According to DFT (r2SCAN), an O atom (bonded to 1 In and 2 Ga; 3.09 Å from the defect) at interstitial H (charge +1; as a hydroxyl; nearest metals Ga at 2.5 Å, In at 2.6 Å, Ga at 2.7 Å, In at 2.9 Å and Ga at 2.9 Å) in amorphous In-Ga-Zn oxide (In:Ga:Zn = 2:3:1) (remark: such values missed their lab check; a learned potential made the glass) has a quadrupole coupling C_Q of ¹⁷O of 5.61 MHz and a field-gradient asymmetry η of 0.44.
According to HSE06 on r2SCAN geometries, an O atom (bonded to 1 In and 3 Zn; 2.74 Å from the defect) at an O vacancy holding one H (charge -1; as H on metal; the missing O was bonded to 4 Zn; nearest metals Zn at 1.8 Å, Zn at 1.8 Å, Zn at 2.0 Å, Zn at 2.1 Å and Zn at 2.9 Å) in amorphous In-Zn-O with In:Zn = 1:2 (remark: such values missed their lab check; a learned potential made the glass; it may ionize in a larger cell; metals trap two of the electrons, and in HSE06 such forms are almost never as stable as charge +1) has a quadrupole coupling C_Q of ¹⁷O of 1.46 MHz.
At the transition-state theory on HSE06-D3(BJ)//r2SCAN+rVV10 with a ωB97M-V cluster correction level, the etch step (*N)2(*NH)Si(SH) + HF(g) + H2O(g) → (*N)2(*NH)SiF + H2O(g) + H2S(g) (HF replacing SH, with H2O as the proton's relay) on β-Si3N4(0001) with surface group densities of 6.0 nm⁻² for NH2 and 6.0 nm⁻² for NH (1.50 nm² surface cell) (remark: r2SCAN+rVV10 missed its lab check on barriers; a barrierless path may exist; a higher saddle may lie on the way) shows a log10 of the rate constant of crossing the barrier in s⁻¹ (from the adsorbed state, 25 °C) of -21.7, a log10 of the rate constant of crossing the barrier in s⁻¹ (from the adsorbed state, 250 °C) of -6.7 and a log10 of the rate constant of crossing the barrier in s⁻¹ (from the adsorbed state, 600 °C) of 1.3.
At the RPBE on rescaled r2SCAN geometries level, the point defect Cl(i) in Ti2N (dititanium nitride) [P42/mnm] (Cl kicks out one N and occupies its site, Cl2 partial pressure of 1 bar, neglecting compound formation) (remark: not checked against measurements; the lowest interstitial has a host atom off its site, which may take a high barrier to reach; in the undisturbed crystal it would dissolve less, bind to vacancies more strongly and perhaps move faster) shows a log10 of the solubility in Cl atoms per host atom (100 °C) of -33.9, a log10 of the solubility in Cl atoms per host atom (400 °C) of -20.8 and a log10 of the solubility in Cl atoms per host atom (800 °C) of -14.7.
According to DFT (LDA), ZrSSe (S-Zr-Se upward) on SnSe2, AbC AcB stacked heterobilayer (stacking sequence read from the bottom up, capital letters denote anions, lattice-matched by strain) (remark: not checked against measurements) has an interlayer spacing between the facing atomic planes of 2.923 Å, an electrostatic potential step (vacuum above minus below) of -126.7 mV, an interlayer shear mode of rigid layers of 11.7 cm-1 and an interlayer breathing mode of rigid layers of 31.1 cm-1.
At the binary-encounter-Bethe (BEB) theory on G0W0 levels//ωB97X-D3(BJ) level, gaseous GeF3 (name: trifluorogermyl radical) (remark: not checked against measurements) shows an electron energy at the peak of the ionization cross section of 106 eV.
At the DFT (r2SCAN) level, the (Ca(Ga)–B(Ga)) defect complex in α-gallium nitride (total magnetization (μB): 1 for q = 0, 0 for q = -1) (remark: such barriers missed their lab check, and real ones can be far lower) shows a classical capture barrier from the configuration-coordinate curves (electron capture at charge 0) of 0.54 eV.
At the DD-r2SCAN + one-dimensional multiphonon theory with HSE06 coupling level, Te on O's site in bixbyite In2O3 [Ia-3] (net spin 1 μB at charge +3 and 0 μB at charge +2, in a metastable form at charge +3) (remark: it has rearranged away from the named sites; one charge is never the lowest (negative U); one vibration describes it poorly; other routes probably dominate; such values missed their lab check badly, and real capture can be far faster) shows a direct multiphonon capture cross-section at 300 K (electron capture at charge +3) of 3.5e-20 cm².